r2SCAN meta-GGA run on IrNi5Zn6 (Cmmm), (010) surface, 6.1 Å film finished: workfunction = 4.7 eV
DFT (PBEsol) run on La₃N₆Ti₂, (101)-oriented slab, around 8 Å in thickness, indices relative to the ordered structure's axes, outermost Ti exchanged for Cr finished: workfunction = 3.5 eV
optB88-vdW run on BaPb₃ (#166), (0001) slab, 22.6 Å thick finished: workfunction = 3.3 eV
r2SCAN meta-GGA run on CoGeMo (#62), (001) slab, 10.4 Å thick finished: workfunction = 4.4 eV
DFT (PBEsol) run on AuRu₂Ti₃ (#123), (110) slab, 8.6 Å thick finished: workfunction = 4.5 eV
HSE06 hybrid DFT run on Co₈In (#139), (001) slab, 5.3 Å thick (remark: doubtful: the cells may be in different spin or electronic states, so their differences needn't come from the stated change) finished: workfunction = 4.1 eV
DFT (PBEsol) run on AgCu₂La₈ (#12), (110) slab, 14.8 Å thick finished: workfunction = 2.8 eV
HSE06 hybrid DFT run on AsLaRu₂Si (#107), (100) slab, 6.3 Å thick finished: workfunction = 4.1 eV